Computed values

borosilicate glass with an atomic ratio B:Si = 4:15 (modeled as Si30B8O72), reaction B-O + NH3 → B-NH2 + H-O of one molecule with one B-O bond, at one 1.37 Å bond picked for a low transition state, with the attacked B bonded to 3 O, and the leaving O to 1 B and 1 Si at an angle of 124° to the bond, in the product; r2SCAN+rVV10 (remark: the glass is a bond-switching model); partial charge of the attacked boron from Bader analysis: 2.38 e; Bader charge q(O) of the leaving atom: -1.51 e; QTAIM charge of the molecule's N atom: -1.62 e; Bader charge on the transferred H atom: 0.67 e
BPSG with an atomic ratio B:P:Si = 3:2:14 (modeled as Si28B6P4O75), reaction B-O + H2O → B-OH + H-O of one molecule with one B-O bond, at one 1.35 Å bond picked as typical, with the attacked B bonded to 3 O, and the leaving O to 1 B and 1 Si at an angle of 142° to the bond, before the molecule comes; r2SCAN+rVV10 (remark: the glass is a bond-switching model); partial charge of the attacked boron from Bader analysis: 2.43 e; Bader charge q(O) of the leaving atom: -1.62 e
non-crystalline SiBCN with 8 atom % H (represented by Si28B24N54C8H10), reaction B-C + NH3 → B-NH2 + H-C of one molecule with one B-C bond, at one 1.57 Å bond picked as typical, with the attacked B bonded to 2 N and 1 C, and the leaving C to 2 B and 2 Si at angles of 108°, 113° and 114° to the bond, in the product; r2SCAN+rVV10 (remark: the glass is a bond-switching model); partial charge of the attacked boron from Bader analysis: 2.27 e; Bader charge q(C) of the leaving atom: -2.11 e; QTAIM charge of the molecule's N atom: -1.61 e; Bader charge on the transferred H atom: -0.01 e
sp²-bonded a-BN, reaction B-N + H2 → B-H + H-N of one molecule with one B-N bond, at the product geometry, for one 1.45 Å bond chosen as representative, which had 3 N around the attacked B and 3 B around the leaving N, at 116° and 130° to the bond; r2SCAN+rVV10 (remark: the glass is a bond-switching model; the attacked bond doesn't fully break); partial charge of the attacked boron from Bader analysis: 2.16 e; Bader charge q(N) of the leaving atom: -1.98 e; QTAIM charge of the molecule's attacking H atom: -0.66 e; Bader charge on the transferred H atom: 0.47 e